When NbO (niobium(II) oxide) (Pm-3m) is calculated with DFT (PBE), the density of states within about 0.2 eV of the Fermi level is 0.382 states/eV per atom, the shear modulus (Hill average) is 150.8 GPa, the Young's modulus (Hill average) is 375.0 GPa, the elastic constant C11 is 533.1 GPa, the elastic constant C12 is 99.39 GPa and the elastic constant C44 is 117.8 GPa.

When rock salt zirconium(III) nitride is calculated with DFT (PBEsol) (remark: without LO-TO splitting), the top optical phonon is 501 cm-1.

When Ni2GeSi (P21) is calculated with PET-OMat-S (machine-learned potential), the volume is 12.3 Å³/atom.

We ran MACE-MPA-0 (machine-learned potential) on Sr<sub>2</sub>PbNbO<sub>6</sub> (Fm-3m) and found that its energy of formation is -2.40 eV/atom.

We ran HSE06 hybrid DFT on cubic barium metatitanate (Pm-3m) and found that its calculated band gap is 3.18 eV. In the lab, it shows a band gap of 3.41 eV (thermal gap from high-temperature equilibrium conductivity (above 600 C), conductivity minimum vs PO2).

We ran r2SCAN meta-GGA on In3GaAs2Sb2 (Cm) (-1.2% biaxial strain in the (010) plane) and found that its longest distance from In to its first shell of neighbours is 2.818 Å and its strain normal to the (010) plane is 0.897 %.

When CuCr2O4 (Fd-3m) (+1.5% biaxial strain in the (111) plane) is calculated with PET-OMat-S (machine-learned potential), the energy relative to the unstrained cell is 4.272 meV/atom and the mean in-plane stress, positive in tension is 4.041 GPa.

When a freestanding sheet of Bi<sub>2</sub>GaSbTe<sub>6</sub> (in the unit cell of Bi<sub>2</sub>InSbTe<sub>6</sub>) is calculated with MS2, the ionization energy is 5.09 eV.